Within r²SCAN, Ti3B4 (space group Immm, #71) (at 300 K) (remark: metallic, and in good metals electrons carry most of the heat; the lattice part leaves out scattering by electrons, so may be too high) is found to have an electronic thermal conductivity by Wiedemann Franz at 300 K of 56 W/(m K), a lattice thermal conductivity of 93 W/(m K), an isotopically pure lattice thermal conductivity of 100 W/(m K), a lattice thermal conductivity in 100 nm grains of 27 W/(m K), a lattice thermal diffusivity of 33 mm²/s, an isochoric heat capacity of 2.80 MJ/(m³ K) and a heat capacity weighted anharmonic linewidth percent of frequency of 0.34.
Within r²SCAN, Mo2GaC MAX phase (space group P63/mmc, #194) (at 300 K) (remark: metallic, and in good metals electrons carry most of the heat; the lattice part leaves out scattering by electrons, so may be too high) is found to have an electronic thermal conductivity by Wiedemann Franz at 300 K of 23 W/(m K), a lattice thermal conductivity of 8.6 W/(m K), an isotopically pure lattice thermal conductivity of 9.4 W/(m K), a lattice thermal conductivity in 100 nm grains of 6.7 W/(m K), a lattice thermal diffusivity of 3.3 mm²/s, an isochoric heat capacity of 2.63 MJ/(m³ K) and a heat capacity weighted anharmonic linewidth percent of frequency of 1.0.
Within r²SCAN, D022 TaPd3 (space group I4/mmm) (at 300 K) (remark: metallic, and in good metals electrons carry most of the heat; the lattice part leaves out scattering by electrons, so may be too high) is found to have an electronic thermal conductivity by Wiedemann Franz at 300 K of 74 W/(m K), a lattice thermal conductivity (a) of 11 W/(m K), a lattice thermal conductivity (b) of 11 W/(m K) and a lattice thermal conductivity (c) of 9.5 W/(m K).
Within r²SCAN+rVV10, NiAs-type ScTe (at 300 K) (remark: metallic, and in good metals electrons carry most of the heat; the lattice part leaves out scattering by electrons, so may be too high) is found to have an electronic thermal conductivity by Wiedemann Franz at 300 K (r2SCAN) of 17 W/(m K), a lattice thermal conductivity of 11 W/(m K), an isotopically pure lattice thermal conductivity of 11 W/(m K), a lattice thermal conductivity in 100 nm grains of 7.2 W/(m K), a lattice thermal diffusivity of 6.9 mm²/s, an isochoric heat capacity of 1.56 MJ/(m³ K) and a heat capacity weighted anharmonic linewidth percent of frequency of 1.0.
Within r²SCAN, Nb2O3 (space group C2/c, #15) (at 300 K) (remark: metallic, and in good metals electrons carry most of the heat; the lattice part leaves out scattering by electrons, so may be too high) is found to have an electronic thermal conductivity by Wiedemann Franz at 300 K of 11 W/(m K), a lattice thermal conductivity (a) of 24 W/(m K), a lattice thermal conductivity (b) of 26 W/(m K) and a lattice thermal conductivity (c) of 22 W/(m K).
YSi3 (space group I4/mmm, #139) (at 300 K) was studied in r²SCAN (remark: metallic, and in good metals electrons carry most of the heat; the lattice part leaves out scattering by electrons, so may be too high), where its electronic thermal conductivity by Wiedemann Franz at 300 K equals 19 W/(m K), its lattice thermal conductivity equals 3.3 W/(m K), its isotopically pure lattice thermal conductivity equals 3.4 W/(m K), its lattice thermal conductivity in 100 nm grains equals 2.5 W/(m K), its lattice thermal diffusivity equals 1.6 mm²/s, its isochoric heat capacity equals 2.12 MJ/(m³ K) and its heat capacity weighted anharmonic linewidth percent of frequency equals 2.2.
Experiment gives NbB (Cmcm) a thermal conductivity of 15.6 W/(m K) (δ, CrB type). Within r²SCAN, CrB-type NbB (space group Cmcm, #63) (at 300 K) (remark: metallic, and in good metals electrons carry most of the heat; the lattice part leaves out scattering by electrons, so may be too high) is found to have an electronic thermal conductivity by Wiedemann Franz at 300 K of 76 W/(m K), a lattice thermal conductivity of 230 W/(m K), an isotopically pure lattice thermal conductivity of 240 W/(m K), a lattice thermal conductivity in 100 nm grains of 49 W/(m K), a lattice thermal diffusivity of 88 mm²/s, an isochoric heat capacity of 2.66 MJ/(m³ K) and a heat capacity weighted anharmonic linewidth percent of frequency of 0.17.
CoSn-type NiIn (at 300 K) was studied in r²SCAN (remark: metallic, and in good metals electrons carry most of the heat; the lattice part leaves out scattering by electrons, so may be too high), where its electronic thermal conductivity by Wiedemann Franz at 300 K equals 89 W/(m K), its lattice thermal conductivity equals 5.6 W/(m K), its isotopically pure lattice thermal conductivity equals 5.7 W/(m K), its lattice thermal conductivity in 100 nm grains equals 4.3 W/(m K), its lattice thermal diffusivity equals 2.4 mm²/s, its isochoric heat capacity equals 2.31 MJ/(m³ K) and its heat capacity weighted anharmonic linewidth percent of frequency equals 1.3.
Within r²SCAN, Sc5Ge3 (space group P63/mcm, #193) (at 300 K) (remark: metallic, and in good metals electrons carry most of the heat; the lattice part leaves out scattering by electrons, so may be too high) is found to have an electronic thermal conductivity by Wiedemann Franz at 300 K of 8.5 W/(m K), a lattice thermal conductivity (a) of 7.2 W/(m K), a lattice thermal conductivity (b) of 7.2 W/(m K) and a lattice thermal conductivity (c) of 6.8 W/(m K).
Within r²SCAN, TaW7 (space group Im-3m, #229) (at 300 K) (remark: metallic, and in good metals electrons carry most of the heat; the lattice part leaves out scattering by electrons, so may be too high) is found to have an electronic thermal conductivity by Wiedemann Franz at 300 K of 170 W/(m K), a lattice thermal conductivity of 110 W/(m K), an isotopically pure lattice thermal conductivity of 140 W/(m K), a lattice thermal conductivity in 100 nm grains of 45 W/(m K), a lattice thermal diffusivity of 45 mm²/s, an isochoric heat capacity of 2.44 MJ/(m³ K) and a heat capacity weighted anharmonic linewidth percent of frequency of 0.068.
When Ta2C (P-3m1) is measured, the thermal conductivity is 36 W/(m K) (ceramic, 293 K, pressed and sintered). α-Ta2C (space group P-3m1) (at 300 K) was studied in r²SCAN (remark: metallic, and in good metals electrons carry most of the heat; the lattice part leaves out scattering by electrons, so may be too high), where its electronic thermal conductivity by Wiedemann Franz at 300 K equals 52 W/(m K), its lattice thermal conductivity equals 230 W/(m K), its isotopically pure lattice thermal conductivity equals 230 W/(m K), its lattice thermal conductivity in 100 nm grains equals 52 W/(m K), its lattice thermal diffusivity equals 98 mm²/s, its isochoric heat capacity equals 2.38 MJ/(m³ K) and its heat capacity weighted anharmonic linewidth percent of frequency equals 0.072.
Within r²SCAN+U, CoPtO2 delafossite (at 300 K) (remark: metallic, and in good metals electrons carry most of the heat; the lattice part leaves out scattering by electrons, so may be too high) is found to have an electronic thermal conductivity by Wiedemann Franz at 300 K (r2SCAN) of 190 W/(m K), a lattice thermal conductivity (a) of 130 W/(m K), a lattice thermal conductivity (b) of 130 W/(m K) and a lattice thermal conductivity (c) of 140 W/(m K).
Within r²SCAN, NiGe2 (space group Cmce, #64) (at 300 K) (remark: metallic, and in good metals electrons carry most of the heat; the lattice part leaves out scattering by electrons, so may be too high) is found to have an electronic thermal conductivity by Wiedemann Franz at 300 K of 43 W/(m K), a lattice thermal conductivity (a) of 3.1 W/(m K), a lattice thermal conductivity (b) of 3.4 W/(m K) and a lattice thermal conductivity (c) of 3.9 W/(m K).
Within r²SCAN, C15 TaV2 (space group Fd-3m) (at 300 K) (remark: metallic, and in good metals electrons carry most of the heat; the lattice part leaves out scattering by electrons, so may be too high) is found to have an electronic thermal conductivity by Wiedemann Franz at 300 K of 7.0 W/(m K), a lattice thermal conductivity of 28 W/(m K), an isotopically pure lattice thermal conductivity of 28 W/(m K), a lattice thermal conductivity in 100 nm grains of 14 W/(m K), a lattice thermal diffusivity of 11 mm²/s, an isochoric heat capacity of 2.57 MJ/(m³ K) and a heat capacity weighted anharmonic linewidth percent of frequency of 0.26.
In the lab, Ta2AlC (P63/mmc) shows a thermal conductivity of 28 W/(m K) (300 K). Within r²SCAN, 211 MAX phase Ta2AlC (at 300 K) (remark: metallic, and in good metals electrons carry most of the heat; the lattice part leaves out scattering by electrons, so may be too high) is found to have an electronic thermal conductivity by Wiedemann Franz at 300 K of 55 W/(m K), a lattice thermal conductivity (a) of 49 W/(m K), a lattice thermal conductivity (b) of 49 W/(m K) and a lattice thermal conductivity (c) of 22 W/(m K).
Experimentally, Ti6O (phase not stated) has a thermal conductivity of 4.39 W/(m K) (300 to 1100 K). Ti6O (space group P-31c, #163) (at 300 K) was studied in r²SCAN (remark: metallic, and in good metals electrons carry most of the heat; the lattice part leaves out scattering by electrons, so may be too high), where its electronic thermal conductivity by Wiedemann Franz at 300 K equals 7.7 W/(m K), its lattice thermal conductivity equals 11 W/(m K), its isotopically pure lattice thermal conductivity equals 12 W/(m K), its lattice thermal conductivity in 100 nm grains equals 8.0 W/(m K), its lattice thermal diffusivity equals 4.7 mm²/s, its isochoric heat capacity equals 2.37 MJ/(m³ K) and its heat capacity weighted anharmonic linewidth percent of frequency equals 0.62.